We ran DFT-LDA on K3NaTeSeO8 in P3m1 (remark: doubtful: it includes the strain energy of another functional's geometry) and found that its enthalpy of mixing ΔH_mix from the P-3m1 end members K3NaSe2O8 and K3NaTe2O8 is 5.358 meV/atom.
We ran WC on the (001) face of cubic TaC (film thickness 4.5 Å) and found that its electronic density of states near the Fermi level (within about 0.2 eV) is 0.371 states/eV per atom.
We ran DFT-LDA on a free-standing 2D crystal of monoclinic BiSbTe3 in C2/m (1L nanosheet) and found that its theoretical band gap is 0.77 eV.
When a neutral Ge monovacancy (V_Ge) in tetragonal SnGeSe4 in I-4 (+0.8% biaxial strain in the (001) plane, 30-atom supercell) is calculated with DFT (PBEsol), the avg. 1NN radial relaxation around the defect (+ outward, − inward) is -0.608 angstrom and the maximum host-atom displacement is 0.894 angstrom.
When monoclinic Ir2PtCoSi4 in Pm is calculated with DFT-LDA, the electronic density of states near the Fermi level (within about 0.4 eV) is 0.291 states/eV per atom.
When rhombohedral Hg2Zn2Se2TeS in R3m is calculated with DFT-LDA, the highest Γ-point phonon frequency of the simulation cell is 298.3 cm⁻¹.
When trigonal In2NP in P3m1 is calculated with DFT (PBE), the atomic volume is 21.0 Å³/atom.
We ran DFT (PBE) on Zn replacing Au (Zn_Au) in aurostibite (AuSb2) (25% Zn substitution) and found that its electronic density of states near the Fermi level (within about 0.4 eV) is 0.402 states/eV per atom.
We ran DFT (PBEsol) on hexagonal KMgAs in P6_3mc and found that its lattice parameter a is 4.470 angstrom, its c-axis lattice parameter is 11.23 angstrom, its mass per unit volume is 2.365 g/cc, its mean distance to the closest neighbouring atom is 2.857 angstrom and its minimum interatomic distance is 2.596 angstrom.
When Zn replacing Ga (Zn_Ga) in rhombohedral GaAl3As3Bi in R3m (1/4 substitution) is calculated with r2SCAN meta-GGA, the substitution energy E_sub is 0.09 eV.
We ran CHGNet 0.3.0 (machine-learned potential) on orthorhombic In2AlP2Sb in Imm2 and found that its atomic volume is 27.0 Å³/atom.
When a mercury substitutional on scandium in Cu2ScGaO4 in P-3m1, No. 164 (1 in 4) is calculated with DFT (PBE), the lattice parameter a is 3.161 angstrom, the c-axis lattice parameter is 11.64 angstrom, the average distance from the impurity site to the 6 nearest atoms is 2.313 angstrom and the relative change in mean atomic volume is 2.412 %.
We ran DFT (PBEsol) on the (0001) face of dhcp Al in P6_3/mmc (film thickness 4.7 Å) (remark: doubtful) and found that its electronic density of states near the Fermi level (within about 0.2 eV) is 0.468 states/eV per atom.
When Nb replacing Zr (Nb_Zr) in tetragonal Sr2ZrTiO6 in I4/m (1/4 substitution) is calculated with DFT (PBEsol), the theoretical largest spacing between adjacent energy levels near the Fermi level is 2.640 eV and the theoretical energy separation between the highest filled and lowest empty states is 0.000 eV.
When a neutral Cd monovacancy (V_Cd) (site 3 of 4) in trigonal Cd4Zn2SSe5 in P3m1 (calculated in a cell of 36 atoms) is calculated with r2SCAN meta-GGA (remark: doubtful: the moment doesn't fit the electron count, so bands are partly filled on this k-mesh), the total spin moment per cell is 0.840 μB and the largest on-site spin moment is 0.101 μB.
We ran PET-OMat-S (machine-learned potential) on triclinic HfZr2Si3N8 in P1 and found that its E_form is -1.18 eV/atom.
We ran PBE+D4 on a (110)-oriented film of GaN (thickness ~11 Å, B replacing the outermost Ga atoms) and found that its VBM depth below vacuum is 6.21 eV.
When the (001) face of TiSi2-type TiGe2 (film thickness 8.8 Å) is calculated with DFT-LDA (remark: doubtful: it includes the strain energy of another functional's geometry), the surface energy γ is 1.93 J m⁻².
We ran DFT (PBE) on Ga replacing Si (Ga_Si) in hexagonal LaRu3Si2 in P6/mmm (8.33% Ga substitution) and found that its lattice parameter a is 5.715 angstrom, its c-axis lattice parameter is 3.586 angstrom, its average distance from the impurity site to the 6 nearest atoms is 2.563 angstrom and its relative change in mean atomic volume is 0.299 %.
When a (110)-oriented film of KCl (thickness ~9 Å, Cs replacing the outermost K atoms) is calculated with HSE06@PBE, the VBM depth below vacuum is 5.81 eV.
When the (11-20) face of trigonal GeSi2 in P3m1 (H-passivated thin film, t = 7.8 Å) is calculated with SevenNet-l3i5 (machine-learned potential), the γ (relative to bulk and molecular H2) is 0.232 J m⁻².
When the (110) face of tetragonal WGeSi in I4mm (film thickness 11.6 Å) is calculated with r2SCAN+D3(BJ)-ATM, the DOS at E_F is 0.604 states/eV per atom.
When a neutral N monovacancy (V_N) (site 4 of 7) in rhombohedral In5GaAlN7 in R3m (42-atom cell, μ_i = μ_i(pure element)) is calculated with PET-MAD-S 1.6 (machine-learned potential), the energy of formation is 1.08 eV.
We ran r2SCAN meta-GGA on a neutral C monovacancy (V_C) in tetragonal LaCo2C2 in I4/mmm (25-atom cell, μ_i = μ_i(pure element)) (remark: doubtful: it includes the strain energy of another functional's geometry) and found that its energy of formation is 0.80 eV.
We ran DFT (PBEsol) on Pd replacing Ni (Pd_Ni) in orthorhombic FePtNi2 in Cmmm (25% Pd substitution) and found that its electronic density of states near the Fermi level (within about 0.4 eV) is 1.004 states/eV per atom, its spin polarization near the Fermi level is -53.91 %, its total spin moment per cell is 8.779 μB and its largest on-site spin moment is 2.985 μB.
We ran DFT (PBE) on Sn replacing In (Sn_In) in ZB InP (6.25% Sn substitution) and found that its lattice parameter a is 5.978 angstrom, its average distance from the impurity site to the 4 nearest atoms is 2.623 angstrom and its relative change in mean atomic volume is 0.997 %.
When hexagonal Hf3TiMo2N6 in P-62m is calculated with DFT-LDA, the theoretical band gap is 0.00 eV.
We ran DFT (PBE) on the (11-20) surface of ZrMoN2 in P-6m2 (4.4 Å film) (remark: doubtful: it includes the strain energy of another functional's geometry) and found that its surface energy γ is 2.20 J m⁻².
We ran PET-OMat-S (machine-learned potential) on orthorhombic Ti5CN4 in Immm and found that its lowest zone-center optical phonon frequency (negative if imaginary) is 140.2 cm⁻¹.
We ran r2SCAN meta-GGA on the (110) face of chalcopyrite CuGaSe2 in I-42d (film thickness 7.9 Å) and found that its mean distance to the closest neighbouring atom is 2.361 angstrom, its separation of the film's two opposite outermost atomic planes is 6.676 angstrom and its minimum interatomic distance is 2.308 angstrom.
We ran DFT (PBE) on the (11-20) surface of Au2In3Sn in R3m (4.6 Å film) and found that its surface energy γ is 0.58 J m⁻².
When delafossite AgInO2 is calculated with DFT (PBEsol), the E_form is -1.11 eV/atom.